Computed values

B2AsP (Pmc2_1) | MS1 | E_mix (ref. BP and BAs, both P63mc) 8.028 meV per atom
B4As3P (P6_3mc) | RPA@r2SCAN | E_mix (ref. BP and BAs, both P63mc) 7.747 meV per atom